ZnCd3O4 (Pm-3m) by LDA (remark: doubtful: the cell and its end members may not have kept one structure) => energy of mixing from ZnO and CdO in the Fm-3m structure 78.02 meV/atom